Calculations on Bi$_{4}$OTe$_{3}$IF$_{3}$ (space group #166) with r²SCAN+rVV10 yield an E$_{form}$ of -1.17 eV/atom.